Simulation summary

hybrid DFT (HSE06) gives a Hf-for-Y substitution in YAl3N4 [Cm] (ordered structure, atoms exchanged with the bulk elements) (remark: a hybrid suits this metal reservoir poorly; not checked against measurements) a formation energy with Fermi level in mid gap of -1.51 eV, a most stable charge with Fermi level in mid gap of 1 e and a formation energy with Fermi level at valence band top (charge +1) of -3.38 eV. optB88-vdW//rev-vdW-DF2 predicts that WOF4 [I4] (remark: not checked against measurements; has imaginary modes) has a formation energy (from solid W and O₂ gas and F₂ gas) of -2.77 eV per atom. PBEsol on r²SCAN+rVV10 geometries predicts that perovskite SrTiO3 with 1 Zr for Ti in 4 formula units ((110) film at +2% biaxial strain, space group P1, pseudocubic axes a ≤ b) (remark: not checked against measurements; for one orientation of the dopants) has a mean Born effective charge of Sr along a of 2.50 e, a mean Born effective charge of Sr along b of 2.52 e, a mean Born effective charge of Sr along c of 2.59 e, a mean Born effective charge of Zr along a of 6.53 e, a mean Born effective charge of Zr along b of 6.45 e and a mean Born effective charge of Zr along c of 6.43 e. r²SCAN+rVV10 gives GaN (wurtzite), Ca content 4.17% and Nb content 2.08% of cation sites (σ = 0, monodomain, single SQS configuration, Ga45Ca2NbN48) a clamped-ion piezoelectric constant e33 of -0.87 C/m², an internal-strain part of the piezoelectric constant e33 of 1.74 C/m² and a clamped-ion elastic constant C33 of 437 GPa.